r2SCAN gives tetragonal Er2 In1 Ru1 in P4/mmm a mean Bader charge (Er) of 1.38 e, a mean Bader charge (Ru) of -1.78 e and a mean Bader charge (In) of -0.98 e. r2SCAN predicts that orthorhombic Al3 Ba3 Ga2 in Cmcm has a mean Bader charge (Ba) of 1.10 e, a mean Bader charge (Ga) of -1.69 e and a mean Bader charge (Al) of 0.02 e. r2SCAN predicts that orthorhombic Al3 Y2 in Fdd2 has a mean Bader charge (Y) of 1.46 e and a mean Bader charge (Al) of -0.97 e. r2SCAN predicts that rhombohedral Ba6 Pt2 S1 in R-3 has a mean Bader charge (Ba) of 0.90 e, a mean Bader charge (Pt) of -1.87 e and a mean Bader charge (S) of -1.54 e. r2SCAN gives tetragonal B2 Ca1 Fe1 Ru1 in I-4m2 a mean Bader charge (Ca) of 1.44 e, a mean Bader charge (Fe) of 0.28 e, a mean Bader charge (Ru) of -0.52 e and a mean Bader charge (B) of -0.61 e. r2SCAN predicts that tetragonal C1 Ni1 Pt1 Y2 in P4/mmm has a mean Bader charge (Y) of 1.79 e, a mean Bader charge (Ni) of -0.14 e, a mean Bader charge (Pt) of -1.82 e and a mean Bader charge (C) of -1.62 e. r2SCAN predicts that cubic Mg1 Pt1 Ru1 Sc1 in F-43m has a mean Bader charge (Sc) of 1.59 e, a mean Bader charge (Mg) of 1.60 e, a mean Bader charge (Ru) of -1.22 e and a mean Bader charge (Pt) of -1.96 e. r2SCAN gives monoclinic Al1 Ge2 Sc2 in C2/m a mean Bader charge (Sc) of 1.44 e, a mean Bader charge (Al) of 0.99 e and a mean Bader charge (Ge) of -1.94 e. r2SCAN predicts that orthorhombic Al1 Sn3 V12 in Pmmm has a mean Bader charge (V) of 0.35 e, a mean Bader charge (Al) of -0.37 e and a mean Bader charge (Sn) of -1.28 e. r2SCAN gives triclinic Ca1 O12 Pb3 Zr4 in P1 a mean Bader charge (Ca) of 1.62 e, a mean Bader charge (Pb) of 1.38 e, a mean Bader charge (Zr) of 2.66 e and a mean Bader charge (O) of -1.36 e. r2SCAN gives Sr2RhAg3Sn4 in P-4m2 a mean Bader charge (Sr) of 1.43 e, a mean Bader charge (Rh) of -0.84 e, a mean Bader charge (Ag) of -0.57 e and a mean Bader charge (Sn) of -0.08 e. r2SCAN predicts that tetragonal Au1 Cu1 Sc1 in I4mm has a mean Bader charge (Sc) of 1.62 e, a mean Bader charge (Cu) of -0.39 e and a mean Bader charge (Au) of -1.24 e.